Simulation summary

With RPBE at r2SCAN's lattice, we obtain for the P self-interstitial (P_i) in 3C-gallium phosphide (charge 0, Cs symmetry) a phosphorus–phosphorus bond distance in the defect centre (cell of 64 sites, Brillouin zone sampled at one point) of 2.145 Å.
Calculations on the P-vacancy pair (P_In–V_In) in zinc-blende indium phosphide (charge -1, Cs symmetry) with HSE06 at r2SCAN's lattice (remark: further local modes may be missing) yield a length of the defect's shortest phosphorus–phosphorus bond in a supercell of 64 sites with one k-point of 2.195 Å.